Simulation summary

gaseous TiCl4(thf)⁺, doublet, cation of: tetrachloro(tetrahydrofuran)titanium by ωB97X-D3(BJ) -> ZPVE 3.429 eV
gaseous SiCl3(hmds)⁺, doublet, cation of: (bis(trimethylsilyl)amino)trichlorosilane by ωB97X-D3(BJ) -> ZPVE 6.461 eV
gaseous PtCl2(tmeda), name: dichloro(tetramethylethylenediamine)platinum by ωB97X-D3(BJ) -> ZPVE 6.338 eV